Computed values

BN in F-43m, carbon-on-boron substitution paired with a vacancy on the boron sublattice, charge 0, spin 1, about Cs symmetry, nucleus: B with 4 N at 1.52 to 1.59 Å, 3.05 Å from the atom with the most spin, mean of 2 alike | HSE06 hybrid DFT (remark: in a test radical the isotropic part was over 25% off the all-electron value) | smallest-magnitude ¹¹B A-tensor principal component -4.46 MHz | principal ¹¹B hyperfine coupling constant with the second-largest absolute value -8.27 MHz | largest-magnitude principal value of the ¹¹B hyperfine tensor -9.04 MHz | core contribution to A$_{iso}$(¹¹B) 0.67 MHz